DFT results

Compound & Symmetry & Case & Method & Result & expt. \\
\hline
Zn2SeTe & P-4m2 & - & MACE-MPA-0 (machine-learned potential) & lowest optical phonon frequency at Γ (imaginary shown as negative) 54.78 1/cm & - \\
silver gold chloride (Ag$_2$AuCl$_3$) & P-3m1, no. 164 & - & PBEsol & crystallographic density D$_x$ 7.109 g/cm3; mean nearest-neighbour distance 2.723 Å; a-axis lattice constant 3.911 Å; cell length c 9.150 Å; ⟨d$_{NN}$⟩ (Cl site, 6-fold coordination) 2.725 Å & - \\
PtNi$_3$GeSi$_3$ & Pm, no. 6 & -1.5% axial strain in the [001] direction & PBE & a-axis lattice constant 5.329 Å; length of lattice vector b 3.495 Å; cell length c 5.739 Å; crystallographic density D$_x$ 8.204 g/cm3; mean nearest-neighbour distance 2.337 Å; shortest Ge–neighbor distance in the first coordination shell 2.322 Å & - \\
carbon & R-3, no. 148 & - & PBEsol & calculated smallest direct gap 4.704 eV & C (diamond, Fd-3m): smallest direct gap = 7.4 eV (298 K) \\